- KMn(CO3)F [P-6c2]: r2SCAN+U formation energy -2.19 eV per atom
- HgLiCsCl<sub>4</sub> [Ama2, orthorhombic]: r2SCAN+rVV10 formation energy -1.63 eV per atom
- V<sub>2</sub>CoO<sub>5</sub>F<sub>2</sub> [C2/c, monoclinic]: r2SCAN+U formation energy -2.25 eV per atom
- L21 AlMnAu<sub>2</sub>: r2SCAN meta-GGA formation energy -0.37 eV per atom
- L10 PtV: DFT (PBE) formation energy -0.56 eV per atom
- Rh<sub>2</sub>FeHf [Fm-3m, cubic]: r2SCAN meta-GGA formation energy -0.56 eV per atom
- VTi<sub>2</sub>FeO<sub>7</sub> [Cc, monoclinic]: r2SCAN+U formation energy -2.71 eV per atom
- MnKF<sub>5</sub> [P4/m, tetragonal]: r2SCAN+U formation energy -2.74 eV per atom
- La2NiFeO6 [R-3]: r2SCAN meta-GGA formation energy -2.64 eV per atom
- Cu<sub>2</sub>TlBr<sub>3</sub> [Cmc2<sub>1</sub>, orthorhombic]: r2SCAN+rVV10 formation energy -0.49 eV per atom
- FeMn<sub>2</sub>Si [I-4m2, tetragonal]: r2SCAN meta-GGA formation energy -0.23 eV per atom
- CaBi2XeO4 [P4/mmm]: r2SCAN+rVV10 formation energy -1.64 eV per atom
- Cl [Cmce, orthorhombic], spin polarization neglected: DFT (PBE) formation energy -0.05 eV per atom
- RbFeZnP2 [I-4m2]: r2SCAN meta-GGA formation energy -0.47 eV per atom
- RuCsSe<sub>2</sub> [Fddd, orthorhombic]: r2SCAN meta-GGA formation energy -0.73 eV per atom
- LaRhN [P4/mmm]: r2SCAN meta-GGA formation energy -1.00 eV per atom
- VOsSi [P63/mmc]: DFT (PBE) formation energy -0.32 eV per atom
- Cs2MgSn4 [F-43m]: r2SCAN meta-GGA formation energy -0.25 eV per atom
- TmAu3In2 [P-3m1]: DFT (PBE) formation energy -0.49 eV per atom
- theophrastite (NiO<sub>2</sub>H<sub>2</sub>): r2SCAN meta-GGA formation energy -1.10 eV per atom; vs lab value: formation enthalpy = -530 kJ/mol, or -1.1 eV/atom
- Mn<sub>2</sub>SeS [Cmc2<sub>1</sub>, orthorhombic]: r2SCAN+rVV10 formation energy -0.93 eV per atom
- C<sub>4</sub>N<sub>4</sub>S<sub>2</sub>Cl<sub>6</sub> [P-1, triclinic]: r2SCAN+D4 formation energy 0.03 eV per atom
- Cs3OI [P63/mmc]: DFT (PBE) formation energy -1.27 eV per atom
- Ni2GaSi [Fm-3m], no spin: r2SCAN meta-GGA formation energy -0.32 eV per atom